| formula | case | functional | remark | result |
|---|---|---|---|---|
| silicon-I | As–N defect pair (As_Si–N_i), charge +1, spin 1/2, about C1 symmetry, nucleus: Si with 4 Si at 2.33 to 2.36 Å, 3.72 Å from the atom with the most spin, the lower in isotropic coupling's size of 2 such | r2SCAN on HSE06 geometries | this charge is never the stable one | net spin on the atom (in its Voronoi cell) 0.030 electrons |
| m-hafnia | Al–H defect pair (Al_Hf–H_i), charge -1, spin 1/2, about C1 symmetry, nucleus: Hf with 7 O at 2.05 to 2.24 Å, 3.43 Å from the atom with the most spin | r2SCAN on HSE06 geometries | this charge is never the stable one | net spin on the atom (in its Voronoi cell) 0.033 electrons |
| 4H-silicon carbide | P–vacancy defect pair (PSi–VC), 4H polytype, charge +2, spin 1/2, on the quasi-cubic site of C and the quasi-cubic site of Si, about C3v symmetry, nucleus: Si with 4 C at 1.88 to 1.89 Å, 4.43 Å from the atom with the most spin, mean of 3 alike | HSE06 | - | net spin on the atom (in its Voronoi cell) 0.002 electrons; net s spin on the atom (in its PAW sphere) 0.001 electrons |